Computed values

Nb$_{3}$Ru$_{6}$AlAg$_{2}$ [Immm] / MACE-MPA-0 (machine-learned potential) / formation energy per atom -0.10 eV atom⁻¹
Zn$_{4}$SSe$_{2}$Te [Pmm2] / PBEsol / formation energy per atom -0.61 eV atom⁻¹
CsLi2Cl3 [P-4m2] / SevenNet-0 (machine-learned potential) / formation energy per atom -1.91 eV atom⁻¹
Sn2Si2CGe3 [Cmm2] / revTPSS (remark: doubtful: it includes the strain energy of another functional's geometry) / formation energy per atom 0.30 eV atom⁻¹
HgBe$_{3}$S$_{3}$Se [Pmm2] / LDA / formation energy per atom -0.83 eV atom⁻¹
PtAg$_{3}$ [I4/mmm] / SOGGA / formation energy per atom 0.03 eV atom⁻¹
Ca3Cu4In2 [C2/m] / vdW-DF (remark: doubtful: it includes the strain energy of another functional's geometry) / formation energy per atom -0.23 eV atom⁻¹
Mg2Ni3As [R-3m] / vdW-DF2 / formation energy per atom -0.30 eV atom⁻¹
Cs$_{2}$CaCd$_{2}$S$_{4}$ [C2/m] / PBEsol / formation energy per atom -1.22 eV atom⁻¹
Ti5Ru3 [P4/mmm] / PET-OMat-S (machine-learned potential) / formation energy per atom -0.58 eV atom⁻¹
PbGe$_{8}$Si$_{3}$ [P3m1] / MS1 (remark: doubtful: it includes the strain energy of another functional's geometry) / formation energy per atom 0.14 eV atom⁻¹
PdAuAg2Si6 [P2] / PBEsol / formation energy per atom 0.08 eV atom⁻¹